Calculated properties

Crystal	Space group	System	Method	Density of states within about 0.4 eV of the Fermi level [states/eV per atom]
La2Pt3NiIn2	P3m1	neutral vacant indium site (next to 6 Pt), calculated in a cell of 32 atoms	DFT (r2SCAN)	0.506